Simulation summary

compound, case, method, remark, adsorption energy of the pre-reaction complex (negative if exothermic) [eV], energy of reaction (infinitely separated reactants to product) [eV]
"α-quartz SiO2 (10-10) slab, vicinal silanol coverage 7.6 nm⁻²", "etch step (*O)3Si(OH) + HCl(g) → (*O)2SiCl(OH) + *OH (HCl breaking the Si-O back bond), simulation box with 1.31 nm² in-plane area", HSE06-D3(BJ)//r²SCAN+rVV10 with a CCSD(T) cluster correction, not checked against measurements, -0.39, 1.22